Crystal, Symmetry, Case, Method, Remark, Result
tetragonal ordered AlP0.2Sb0.8, No. 82, "neutral antisite antimony on the phosphorus sublattice, 40-atom cell", CAM-B3LYP, -, calculated largest eigenvalue gap in the neighborhood of the Fermi level 4.391 eV; calculated ε(lowest unoccupied) − ε(highest occupied) 4.391 eV
orthorhombic ordered Hf2Ir2CoNiAl1.5Ga0.5, No. 42, -, GGA-PBEsol, -, calculated VBM–CBM gap 0.00 eV
trigonal Li2H6PtO6, No. 147, "cadmium incorporated on the lithium sublattice, 1 in 6", r²SCAN+D3(BJ), -, a 5.459 Å; c lattice constant 4.414 Å; mean dopant–neighbour distance over the 6 closest atoms 2.262 Å; ΔV/V (per-atom volumes) 6.400 %
rhombohedral Rb4CdCl6, No. 167, "cesium incorporated on the rubidium sublattice (8-fold site), 1 in 16", r²SCAN+SOC, doubtful: it includes the strain energy of another functional's geometry, substitutional energy -0.05 eV
monoclinic ordered Hf0.375Zr0.5Ti0.125N, No. 8, "neutral nitrogen monovacancy (site 8 of 8), 48-atom cell, from the pure elements", LDA, doubtful: it includes the strain energy of another functional's geometry, energy of formation 4.59 eV
tetragonal Pt5GaAs, No. 123, "neutral antisite platinum on the arsenic sublattice, 28-atom cell, from the pure elements", r²SCAN, -, energy of formation 1.99 eV
β-platinum dioxide(001) surface, No. 58, 6.3 Å film, HSE, doubtful, calculated Eg (direct) 0.793 eV
monoclinic Ba3Pd2PtMn3Ga3, No. 8, -, LDA, doubtful: it includes the strain energy of another functional's geometry, formation enthalpy -0.19 eV/atom
Cu2CdSnS2Se2, Fmm2, "Te substituting for Se, 1 in 8", HSE, -, calculated ε(lowest unoccupied) − ε(highest occupied) 0.838 eV
cubic NaInGe, No. 216, "cadmium incorporated on the sodium sublattice, 1 in 8", HSE, -, density of electronic states g(E) within roughly 0.4 eV on either side of the Fermi level 0.118 states/eV per atom
orthorhombic Rh2Sb(100) surface, No. 62, 5.7 Å film, GGA-PBEsol, -, surface energy 1.02 J m⁻²
trigonal ordered HfS0.25Se1.75, No. 156, "neutral selenium monovacancy (site 4 of 7), 36-atom cell, from the pure elements", PET-OMat-S+D3(BJ) (machine-learned potential), -, energy of formation 3.39 eV
cubic Ba2ZrTaO6, No. 225, -, SG4, -, average volume per atom 14.1 Å³/atom
Sn3O4, P21/c, -, r²SCAN+rVV10, -, average volume per atom 16.1 Å³/atom
tetragonal ordered In0.8Ga0.2P0.8As0.2, No. 119, -, r²SCAN, -, a 4.134 Å; c lattice constant 29.38 Å
monoclinic Ag2AlTe3, No. 9, -, HSE, -, density of electronic states g(E) within roughly 0.4 eV on either side of the Fermi level 0.426 states/eV per atom